Computed values

CoPt2Ni8 [C2/m, monoclinic], -1% equibiaxial strain in (010) by GGA-PBEsol -> average DOS within approximately ±0.4 eV of the Fermi level 1.377 states/eV per atom, spin polarisation in the vicinity of the Fermi level -56.59 %, highest spin magnetic moment among all atomic sites 1.880 Bohr magnetons, strain energy 2.003 meV atom⁻¹, average in-plane normal stress (+ tensile, − compressive) -2.937 GPa